{"formula": "MgV₂Cl₆", "sg": "C2/m", "case": "2D sheet, N = 2 layers", "xc": "DFT (LDA)", "remark": "not the ground state", "magnetic moment [μ_B/atom]": 0.67}
{"formula": "CrIrCo₂(010) surface", "sg": "Cmcm", "case": "film thickness 8.8 Å", "xc": "DFT-PBEsol", "remark": "doubtful", "magnetic moment [μ_B/atom]": 0.10}